silicon carbide (SiC) (P6̄m2, #187) by r2SCAN+rVV10 (remark: doubtful: it includes the strain energy of another functional's geometry) => E − E(R3m) 1459 meV/atom